Computed values

compound; space group; system; measured; functional; average effective mass of holes with the HSE06 hybrid functional [m_0]
Lu₂Ca₂NaAsSe₂S₂; C2/m; carriers: holes; -; HSE06 with spin-orbit coupling where it matters, averaged at 300 K, over all directions; 0.55
24R-SiC; R3m; -; SiC (6H, P63mc): hole mass = 1 m_e (p-type, Hall measurements); HSE06 with spin-orbit coupling where it matters, averaged at 300 K, over all directions; 1.28